{"formula": "WTaIrPt", "sg": "Pmm2, No. 25", "case": "at 4 GPa", "xc": "DFT (r2SCAN)", "volume [Å³ per atom]": 15.4}